Simulation summary

Calculations on ScAu$_{6}$In [C2/m] with r2SCAN yield a spectral reflectance R(λ) at 450 nm of 59 %, a spectral reflectance R(λ) at 550 nm of 64 %, a spectral reflectance R(λ) at 633 nm of 67 % and a spectral reflectance R(λ) at 650 nm of 67 %.
Calculations on Nb$_{4}$C$_{2}$BiAs [P-6m2] with r2SCAN yield a spectral reflectance R(λ) at 450 nm of 50 %, a spectral reflectance R(λ) at 550 nm of 55 %, a spectral reflectance R(λ) at 633 nm of 56 % and a spectral reflectance R(λ) at 650 nm of 56 %.